Calculations on hole-type charge carriers in CsAuF₆ (R-3) with r2SCAN + spin-orbit coupling (remark: The holes are so heavy that they may hop rather than move in bands, which the calculation assumes) yield a Seebeck coefficient at 600 K (doping 1e+18 per cm³) of 818 μV/K, a Seebeck coefficient at 600 K (doping 1e+19 per cm³) of 619 μV/K, a Seebeck coefficient at 600 K (doping 1e+20 per cm³) of 421 μV/K and a Seebeck coefficient at 600 K (doping 1e+21 per cm³) of 220 μV/K.